First-principles data

DFT (PBEsol) gives NiTeSe in Pnma, No. 62 a calculated band gap of 0.0 eV.
r2SCAN meta-GGA predicts that Sc4As3Se in Cmmm has a phonon-limited resistivity at 300 K along the best direction of 16.33 μΩ cm.
r²SCAN+rVV10 gives In$_2$Ge$_2$O$_6$F in Fd$\bar{3}$m, No. 227 a density of 6.75 g/cm³, an energy above competing phases of 233 meV/atom, a cohesive energy of 4.61 eV/atom and a states at Fermi level of 0.12 per eV per atom.
r2SCAN meta-GGA predicts that the (112) surface plane of Pt$_8$Si$_3$B in Cm, No. 8 has a surface energy of 1.5 J/m².
r2SCAN meta-GGA predicts that Ag$_2$CdSnTe$_4$ in I$\bar{4}$, No. 82 has a net moment of 0.0 μB per atom.
Boltzmann equation in PET-OMat, on a structure that the potential relaxed and DFT didn't predicts that ordered Rb$_{0.5}$Na$_{0.5}$VSi$_2$O$_6$ in C2/m, No. 12 (temperature: 300) has a share of the lattice thermal conductivity that is tunnelling between modes at 300 K by the Boltzmann equation in a learned potential of 5.19 %, a share of the heat-carrying phonons' scattering that is by four-phonon collisions at 300 K by the Boltzmann equation in a learned potential of 6.0 %, a free path beyond which half of the heat is carried at 300 K by the Boltzmann equation in a learned potential of 16.5 nm, a lattice thermal conductivity along a at 300 K by the Boltzmann equation in a learned potential of 14.90 W/(m K), a lattice thermal conductivity along b at 300 K by the Boltzmann equation in a learned potential of 14.13 W/(m K) and a lattice thermal conductivity along c at 300 K by the Boltzmann equation in a learned potential of 1.37 W/(m K).
r2SCAN meta-GGA predicts that the (10-11) surface of ReRuOsB6 in P-3m1 has a surface energy of 2.9 J/m².
r²SCAN+U predicts that RbVTeO$_6$ in Ima2, No. 46 has a bulk modulus of 105 GPa.
r2SCAN meta-GGA gives BaB$_2$C$_{16}$ in C2/m, No. 12 a shear modulus of 70 GPa and a Young's modulus of 168 GPa.
r2SCAN meta-GGA predicts that Ba$_4$SrRh$_2$Pd$_2$Ge$_4$H$_5$F in Imm2, No. 44 has a volume of 20 Å³ per atom.
phonons alone in r²SCAN, at 300 K gives Li$_4$La$_5$Se$_7$ in P$\bar{3}$m1, No. 164 (spin-orbit: if heavy) a phonon-limited resistivity at 300 K in r2SCAN, with any correction for spin-orbit coupling of 66.29 μΩ cm and a mean free path of electrons at 300 K in r2SCAN, with any correction for spin-orbit coupling of 3.8 nm.
r2SCAN meta-GGA gives the (11$\bar{2}$0) surface plane of Rb$_2$WO$_3$(TeO$_3$) in R3m, No. 160 an ionization potential of 6.4 eV.